First-principles data

Compound; Functional; Remark; Activation energy for adatom hopping along the easiest direction [eV]
lone Zn ad-atom on Cu(111); RPBE; the same calculation in r2SCAN+rVV10 missed its lab check on barriers; 0.044